Density: theory against experiment

TiNiGe (Pnma)
- calculated, DFT (r2SCAN): 7.23 g/cm³
- calculated, BEEF-vdW: 7.02 g/cm³
- calculated, DFT-LDA: 7.544 g/cm³
- calculated, DFT (PBE): 7.062 g/cm³
- calculated, DFT (PBEsol): 7.343 g/cm³
- expt.: 7.11 g/cm³ (NiTiSi type, 293 K, X-ray density, X-ray diffraction)

Li2SO4·H2O (P21)
- calculated, r2SCAN+rVV10: 2.15 g/cm³
- calculated, DFT (PBEsol): 2.062 g/cm³
- calculated, DFT (r2SCAN): 2.08 g/cm³
- calculated, DFT (PBE): 1.96 g/cm³
- expt.: 2.06 g/cm³ (monoclinic)
- expt.: 2.05 g/cm³ (300 K)
- expt.: 2.1 g/cm³
- expt.: 2.02 g/cm³ (specific gravity relative to water)

Li3BP2O8 (P-1)
- calculated, DFT (r2SCAN): 2.64 g/cm³
- expt.: 2.637 g/cm³ (triclinic, X-ray density)

Mn (Im-3m)
- calculated, DFT (r2SCAN): 6.11 g/cm³
- calculated, r2SCAN+rVV10: 6.19 g/cm³
- expt.: 6.28 g/cm³ (δ)
- expt.: 6.3 g/cm³ (δ (bcc), high-temperature phase, listed under 20 C)
- expt.: 6.24 g/cm³ (δ, high-temperature phase, first solid formed on freezing)